crystal & symmetry & functional & result \\
\hline
TaHfCP & R3m, #160 & DFT-r2SCAN & E_form -1.08 eV atom⁻¹ \\
BiSn2In4 & I4/mmm, #139 & DFT-PBEsol & magnetization M 0.00 Bohr magnetons per atom \\